First-principles data

α-quartz SiO2(0001) with 9.7 geminal silanols per nm², then modified (OH replaced by Cl: 0.7 per nm²), recoil ejection of SiCl(OH) from the surface, kick along the outward normal to the group SiCl(OH) as a whole, which has 2 Si-O bonds to the surface and whose Si lies 1.60 Å below the highest atom, 1.44 nm² cell at 0 K, one trajectory after a recoil of 21.83 eV, the departing fragment being the kicked atoms with any ligands that hung on them, less any that have broken away by r2SCAN molecular dynamics => restoring (binding) force on the ejecting fragment at 7.49 fs 8.19 eV/Å, restoring (binding) force on the ejecting fragment at 15.15 fs 9.30 eV/Å, restoring (binding) force on the ejecting fragment at 24.83 fs 8.87 eV/Å, restoring (binding) force on the ejecting fragment at 35.63 fs 7.67 eV/Å, restoring (binding) force on the ejecting fragment at 50.92 fs 1.41 eV/Å, restoring (binding) force on the ejecting fragment at 68.92 fs 2.94 eV/Å
bare MgO(100) modified by 2:1 F-for-O replacement (8.5/nm²), recoil ejection of MgF4 from the surface, kick along the outward normal to the group MgF4 as a whole with ligands that it shared with its neighbours, which has 1 Mg-O and 6 F-Mg bonds to the surface and whose Mg is outermost, 1.41 nm² cell at 0 K, one trajectory after a recoil of 11.25 eV, the departing fragment being the kicked atoms with any ligands that hung on them, less any that have broken away by r2SCAN molecular dynamics => restoring (binding) force on the ejecting fragment at 12.87 fs 6.16 eV/Å, restoring (binding) force on the ejecting fragment at 25.16 fs 5.35 eV/Å, restoring (binding) force on the ejecting fragment at 42.96 fs 4.53 eV/Å, restoring (binding) force on the ejecting fragment at 65.77 fs 2.98 eV/Å, restoring (binding) force on the ejecting fragment at 95.77 fs 2.41 eV/Å, restoring (binding) force on the ejecting fragment at 146.77 fs -0.25 eV/Å
AlN(0001), with three F for every four top Al atoms, recoil ejection of AlF from the surface, kick along the outward normal to the group AlF as a whole with ligands that it shared with its neighbours, which has 3 Al-N and 1 F-Al bonds to the surface and whose Al lies 1.81 Å below the highest atom, 1.00 nm² cell at 0 K, one trajectory after a recoil of 13.7 eV, the departing fragment being the kicked atoms with any ligands that hung on them, less any that have broken away by r2SCAN molecular dynamics => restoring (binding) force on the ejecting fragment at 104.63 fs -2.13 eV/Å, restoring (binding) force on the ejecting fragment at 127.31 fs 2.39 eV/Å, restoring (binding) force on the ejecting fragment at 163.78 fs -0.16 eV/Å
amorphous HfO2 initially with 6.7 OH per nm², after 5.0 per nm² of the OH were replaced with F, recoil ejection of HfF from the surface, single trajectory, E_recoil = 26.71 eV, HfF with its bridging ligands kicked collectively along the outward normal, 5 Hf–O + 1 F–Hf bonds to the surface, Hf depth 4.36 Å below the top atom, cell area 1.19 nm², 0 K, leaving fragment = kicked atoms + ligands still attached − any lost by r2SCAN molecular dynamics (remark: may be off, as the trajectory didn't conserve energy well; a learned potential made the glass) => restoring (binding) force on the ejecting fragment at 94.3 fs -0.40 eV/Å, restoring (binding) force on the ejecting fragment at 112.3 fs 7.23 eV/Å, restoring (binding) force on the ejecting fragment at 136.3 fs -2.32 eV/Å, restoring (binding) force on the ejecting fragment at 157.3 fs 1.74 eV/Å, restoring (binding) force on the ejecting fragment at 181.3 fs 6.23 eV/Å, restoring (binding) force on the ejecting fragment at 211.3 fs -3.05 eV/Å
fluorinated wurtzite ZnO(0001), with 5.6 bridging F per nm², recoil ejection of ZnF from the surface, ZnF (bridging ligands included) given a 6.233 eV kick normal to and out of the surface, 3 Zn-O, 1 Zn-F and 2 F-Zn bonds to the surface, Zn lying 1.10 Å below the top atom, 1.08 nm² lateral cell, 0 K, one MD run, desorbing fragment = kicked atoms with retained ligands, minus any that broke loose by r2SCAN molecular dynamics (remark: may be off, as the trajectory didn't conserve energy well) => restoring (binding) force on the ejecting fragment at 198.92 fs 1.79 eV/Å
clean amorphous InGaZnO4 after replacing O with 2 F at 7.7 nm⁻², recoil ejection of ZnF from the surface, kick along the outward normal to the group ZnF as a whole with ligands that it shared with its neighbours, which has 1 Zn-O, 3 Zn-F and 1 F-Ga bonds to the surface and whose Zn lies 1.01 Å below the highest atom, 1.16 nm² cell at 0 K, one trajectory after a recoil of 7.113 eV, the departing fragment being the kicked atoms with any ligands that hung on them, less any that have broken away by r2SCAN molecular dynamics (remark: may be off, as the trajectory didn't conserve energy well; a learned potential made the glass) => restoring (binding) force on the ejecting fragment at 14.32 fs 2.67 eV/Å, restoring (binding) force on the ejecting fragment at 28.79 fs 2.57 eV/Å, restoring (binding) force on the ejecting fragment at 44.3 fs 2.47 eV/Å, restoring (binding) force on the ejecting fragment at 61.71 fs 2.34 eV/Å, restoring (binding) force on the ejecting fragment at 85.71 fs -0.01 eV/Å, restoring (binding) force on the ejecting fragment at 112.61 fs 1.91 eV/Å